Compound; Case; Theory; Calculated electronic band gap [eV]
Ga4Se3S; 2D sheet; DFT (PBEsol); 1.92
BiSbSe3; sheet; WC; 0.59